Simulation summary

Compound; Space group; Case; Method; Remark; Result
Mg2PtAuSb2; P-4m2, tetragonal; -; DFT (PBEsol); -; bulk modulus 92 GPa
ZnS; P3m1; -1.5% biaxial strain in the (10-10) plane; DFT (PBEsol); -; "energy relative to the unstrained cell 3.796 meV/atom; mean in-plane stress, positive in tension -2.123 GPa"
Fr2KTl3Cl6; Amm2; -; r2SCAN+rVV10; doubtful: this method may have relaxed the cell to another structure than the given one; calculated smallest direct gap 3.292 eV
Cd4SnSiO8; I-4, tetragonal; -; PBEsol+D3(BJ); doubtful: it includes the strain energy of another functional's geometry; formation energy -1.51 eV/atom